First-principles data

LDA run on ilmenite-type zinc metagermanate finished: calculated Eg (direct) = 2.796 eV
GW (G0W0@r²SCAN) run on cubic LiYPdPb (space group F-43m), at the lattice parameters of LiYPdSn finished: calculated Eg (direct) = 1.057 eV
HSE06 run on rhombohedral ZnIn2GeO6 (space group R-3) finished: calculated Eg (direct) = 3.127 eV
r²SCAN50 run on cubic NbCoSi (space group F-43m), uniaxially strained by +3% along [111] finished: calculated Eg (direct) = 3.682 eV
HSE06 run on monoclinic ordered Mg0.25Hg0.75S (space group C2/m) finished: calculated Eg (direct) = 1.737 eV
HSE06 run on orthorhombic CdZnGeO4 (space group Imma), at the lattice parameters of CdZnSnO4 finished: calculated Eg (direct) = 1.884 eV
PBEsol run on cubic Cs2NaGaBr6 (space group Fm-3m) finished: calculated Eg (direct) = 1.497 eV
r2SCAN run on orthorhombic ordered CsK1.5Na0.5H2Br (space group Amm2) finished: calculated Eg (direct) = 2.943 eV